Calculated properties

formula & system & functional & remark & result \\
\hline
a free-standing (112) film of 8 cation layers cut from tetragonal (P42/nmc) Hf0.5Zr0.5O2 & indexed on a 3.6 × 3.6 × 5.2 Å cell, Hf and Zr in alternate planes, with 3 HCl taken up on each face per 37 Å² cell & r²SCAN+rVV10 & not checked against measurements; it may have no barrier to the lower form; sensitive to the arrangement of H; only metastable & effective coordination number in cation layer 1 (counted from the face with the higher vacuum level) 7.1; effective coordination number in cation layer 2 (counted from the face with the higher vacuum level) 6.0; effective coordination number in cation layer 3 (counted from the face with the higher vacuum level) 7.5; effective coordination number in cation layer 4 (counted from the face with the higher vacuum level) 6.2; effective coordination number in cation layer 5 (counted from the face with the higher vacuum level) 6.9; effective coordination number in cation layer 6 (counted from the face with the higher vacuum level) 6.1 \\
a free-standing (001) film of 10 cation layers cut from α-PbO2-type (Pbcn) GeO2 & indexed on a 4.3 × 5.3 × 4.8 Å cell, bare & r²SCAN+rVV10 & not checked against measurements & effective coordination number in cation layer 1 (counted from the surface, mean of both faces) 4.8 \\